DFT results

Within r2SCAN, orthorhombic silver gallate (100) [Pna21, No. 33] (film thickness 10.9 Å) is found to have an ionization potential of 5.67 eV.

Within r²SCAN+D3(BJ), Sb_Te (site 1 of 4) in hexagonal vanadium(IV) telluride [P-6m2, No. 187] (4.17% Sb doping) is found to have a density of states within about 0.4 eV of the Fermi level of 0.419 states/eV per atom, a spin polarisation near the Fermi level of 60.32 %, a net spin moment of the cell of 13.05 μB and a largest spin moment on one atom of 1.450 μB.

tetragonal Al2SiSe (110) [I-42d, No. 122] (film thickness 10.1 Å) was studied in PBEsol, where its surface energy equals 0.74 J/m2.

Within PBEsol, the (100) surface of MnNi5 [Cmmm] (3.5 Å film) is found to have a work function of 4.81 eV.

orthorhombic IrNi3Pd2 [Amm2, No. 38] was studied in MS-PBEl, where its magnetic moment equals 0.58 μB/atom.

tetragonal Ta4WC5 [I4/mmm, No. 139] was studied in HSE06 (remark: doubtful: it includes the strain energy of another functional's geometry), where its formation energy equals -0.53 eV/atom.

Within HSE06, the (010) surface of Sr3Ga4 [Immm] (7.1 Å film) is found to have a calculated band gap of 0.00 eV.

Within MACE-MPA-0 (machine-learned potential), Sr3YAu4Al4 [Pm] is found to have a volume of 23.4 Å³/atom.